First-principles data

crystal & symmetry & theory & density of states within about 0.2 eV of the Fermi level [states/eV per atom] \\
\hline
In2 N1 Ti2 & R-3m & GGA-PBEsol & 0.539 \\